DFT results

When aqueous etching of the Si–O linkage of the cluster Si(OH)₃-OB(OH)₂, modelling borosilicate glass, by HF in combination with HCl (3 further explicit waters, etchant at 1 mol/L, its parts already together, associative path) is calculated with ωB97M-V/SMD//B3LYP-D4 (remark: this method missed its lab check), the Gibbs energy ΔG of the post-reactive complex relative to the reactants at infinite separation (25 °C) is -5.0 kJ/mol.

We ran HSE06 ΔSCF on r2SCAN+rVV10 geometries on an N atom (in a molecule with no bond to the surface; bonded to 2 H and C; accepting an H bond from N, donating 2 H bonds to N) of intact adsorbed (3-aminopropyl)triethoxysilane on β-Si₃N₄ (0001) facet functionalized with NH₂ at 6.0/nm² and NH at 6.0/nm² (coverage 0.67 per nm²) (remark: its lab check passed, but had no case like this) and found that its N 1s BE (vs. E_vac of the adsorbate-free surface, one-point calibration to experiment) is 402.57 eV and its N 1s binding energy shift relative to the substrate peak is 2.14 eV.

When Fe_Y in cubic yttrium oxide (charge +1, spin 2, on the Y site with 6 O at a mean 2.28 Å, about Ci symmetry, nucleus: Y with 6 O at 2.23 to 2.43 Å, 3.47 Å from the atom with the most spin, mean of 2 alike) is calculated with DFT-HSE06 (remark: hardly checked against measurements for such a metal; the isotropic part lacks core polarization), the isotropic hyperfine constant a of yttrium-89 is -0.89 MHz and the Y-89 axial HFCC b (A∥ = a_iso + 2b) is -0.16 MHz.

When a nearest-neighbor Hᵢ–Zr_Sc pair in cubic scandium oxide (charge 0, C1 symmetry) is calculated with RPBE at r2SCAN's lattice, the H–Zr bond length at the defect (80-site supercell, single k-point) is 2.019 angstrom.

When a nearest-neighbor Vac_Ga–As_Ga pair in GaAs (gallium arsenide) (charge 0, spin 1/2, about C1 symmetry, nucleus: As with 3 Ga at 2.41 to 2.45 Å, 3.67 Å from the atom with the most spin) is calculated with DD-PBE0 on HSE06 geometries (remark: probably depends on the cell's size; the isotropic part lacks core polarization), the ⁷⁵As isotropic hfcc is 102 MHz and the ⁷⁵As anisotropic hyperfine constant b (A∥ = a + 2b) is 18.5 MHz.

When Ir_Al in AlN (aluminum nitride) (net spin 3 μB at charge -1 and 2 μB at charge -2) is calculated with HISS (remark: such values missed their lab check), the reorganization energy in charge state -1, from the optimized geometry of charge state -2 is 1.05 eV, the dimensionless Huang–Rhys coupling constant S for the defect relaxing in charge state -1 from its charge -2 geometry is 57, the effective phonon frequency ħΩ for charge state -1 in the -1/-2 configuration coordinate diagram is 15 meV, the reorganization energy in charge state -2, from the optimized geometry of charge state -1 is 0.89 eV, the dimensionless Huang–Rhys coupling constant S for the defect relaxing in charge state -2 from its charge -1 geometry is 39 and the effective phonon frequency ħΩ for charge state -2 in the -1/-2 configuration coordinate diagram is 19 meV.

We ran transition-state theory on HSE06-D3(BJ)//r2SCAN+rVV10 with a ωB97M-V cluster correction on the reaction SiH2Br2(g) → SiH2Br* + Br* (dissociative adsorption) at two bonded surface atoms (bare Ge and bare Ge) on Ge(110) surface with its remaining dangling bonds terminated by H (1.36 nm² cell) (remark: r2SCAN+rVV10 missed its lab check on barriers) and found that its log10 of the number of barrier crossings per second per free site from the gas at 1 Torr, 300 °C is 1.5, its log10 of the number of barrier crossings per second per free site from the gas at 1 Torr, 400 °C is 1.4, its log10 of the number of barrier crossings per second per free site from the gas at 1 Torr, 500 °C is 1.3, its log10 k_ads→TS (k in s⁻¹) at 300 °C is 8.6, its log10 k_ads→TS (k in s⁻¹) at 400 °C is 9.1 and its log10 k_ads→TS (k in s⁻¹) at 500 °C is 9.5.

We ran r2SCAN ΔSCF on r2SCAN+rVV10 geometries on a surface Zn atom (bonded to 3 O, and to N of the adsorbate; level with the adsorbate-free surface's top heavy atom; one of 2 alike) beside the adsorbed product of the step Zr(NMe2)4 → Zr(NMe2)3* + NMe2* on clean wurtzite ZnO(101̄0) (coverage 0.75 per nm²) (remark: its lab check passed, but had no case like this; its calibration, in a metal, may not carry over; the product may have lower forms) and found that its Zn 2p3/2 BE (vs. E_vac of the adsorbate-free surface, one-point calibration to experiment) is 1026.64 eV.

When a Zn atom (bonded to 4 O; to 5 O without the defect; 3.73 Å from the defect) at interstitial H (charge +1; as a hydroxyl; nearest metals Ga at 2.5 Å, Ga at 2.5 Å, Ga at 2.8 Å, Zn at 3.1 Å and Zn at 3.3 Å) in amorphous Ga-Zn oxide (Ga:Zn = 5:1) is calculated with LAK on r2SCAN geometries (remark: such values missed their lab check; a learned potential made the glass), the zinc-67 quadrupolar coupling C_Q is 22.4 MHz.

We ran ωB97M-V//ωB97X-D3(BJ) on the gas-phase dissociation ScH(iPr)2⁺ → Sc(iPr)2 + H⁺ (remark: not checked against measurements) and found that its energy of dissociation at 0 K is 9.77 eV.

We ran LAK on r2SCAN geometries on a Ga atom (with a share of the trapped electrons; neighbours O at 1.86, 1.90 and 1.99 Å; nearest metal Ga at 2.41 Å; 3.02 Å from the defect) at interstitial H (charge -1; as a hydroxyl; nearest metals Ga at 2.6 Å, Ga at 2.7 Å, Ga at 2.8 Å, Ga at 2.9 Å and Ga at 3.0 Å) in a-In-Ga-O (cation ratio In:Ga = 1:5) (remark: such values missed their lab check; a learned potential made the glass; metals trap two of the electrons, and in HSE06 such forms are almost never as stable as charge +1; includes a lasting rearrangement of the glass) and found that its C_Q(⁷¹Ga) is -27.2 MHz and its EFG asymmetry parameter η is 0.78.

We ran r2SCAN on r2SCAN+rVV10 geometries on an F atom (bonded to Si of the surface) of reacted TaF5 (split into F4Ta (on Si) and F (on Si)) on bare NiSi(010), in the setting Pnma, whose b is the shortest axis (coverage 0.89 per nm²) (remark: the thin slab distorts; the surface is metastable, as it has a lower form; other products may be lower) and found that its ground-state Bader charge of F is -0.87 e, its Bader charge on F in the core-hole state, including the charge of the hole is -0.09 e and its adsorbate's uptake of Bader electrons in response to core ionisation (overstates the charge transfer) is 0.36.